(21-1)-oriented S3Sb2 surface (P21/m, No. 11), S3Sb2 termination above S3Sb2, from the bulk band edges | r2SCAN+rVV10 | ionization energy: 5.2 eV
(100)-oriented sulvanite Cu3S4V surface (P-43m, No. 215), a half-occupied layer of Cu termination above 2 S, from the bulk band edges | DFT-HSE06 | ionization energy: 5.0 eV
half-Heusler NbRuSb (F-43m), (111) surface, ending in Sb over Ru, from the bulk band edges | DFT-HSE06 | ionization energy: 5.1 eV
(101)-oriented ordered Mg0.5Cd0.5Te0.25Se0.75 surface (C2, No. 5), Mg termination above Cd2TeSe3, from the bulk band edges | r2SCAN+rVV10 | ionization energy: 6.1 eV
(110)-oriented Aurivillius-phase BaBi2Nb2O9 surface, a half-occupied layer of O termination above BaBi2Nb2O3, from the bulk band edges | DFT-r2SCAN | ionization energy: 6.5 eV
(100)-oriented Cu2Rb2S4Ti surface (P42/mcm, No. 132), a half-occupied layer of Cu termination above Rb, from the bulk band edges | DFT-HSE06 | ionization energy: 4.2 eV
(110)-oriented AgGaSeTe surface (Cc, No. 9), Se termination above Ga, from the bulk band edges | r2SCAN+rVV10 | ionization energy: 5.5 eV
C6H4Cl3CsN2O3 (P21/m), (110) surface, ending in half a plane of H over 2 H, N, O, half a plane of H and OCl, from the bulk band edges | DFT-HSE06 | ionization energy: 5.7 eV
(01-15)-oriented B2S4Sr surface (R-3, No. 148), a half-occupied layer of S termination above 2 S and B, from the bulk band edges | DFT-r2SCAN | ionization energy: 6.7 eV
(10-14)-oriented rhombohedral CdO3Sn surface, O termination above 2 O, from the bulk band edges | DFT-HSE06 | ionization energy: 8.2 eV
(012)-oriented F2FeS6 surface (P-1, No. 2), S termination above F, from the bulk band edges | DFT-HSE06 | ionization energy: 6.0 eV
(010)-oriented La2O4Zn surface (C2/m, No. 12), La2O4Zn termination above La2O4Zn, from the bulk band edges | DFT-r2SCAN | ionization energy: 4.6 eV
(010)-oriented olivine GeMn2S4 surface, a half-occupied layer of Mn termination above S, from the bulk band edges | DFT-r2SCAN | ionization energy: 5.0 eV
(110)-oriented Br4Li2Mg surface (Cmmm, No. 65), a half-occupied layer of Li termination above 2 Br, from the bulk band edges | DFT-HSE06 | ionization energy: 6.9 eV
LaTiF7 (P21/c), (100) surface, ending in F over TiF4, from the bulk band edges | DFT-HSE06 | ionization energy: 11.3 eV
(011)-oriented ordered Mg0.25Zn0.75S surface (Pm, No. 6), MgZnS2 termination above Zn2S2, from the bulk band edges | DFT-HSE06 | ionization energy: 6.6 eV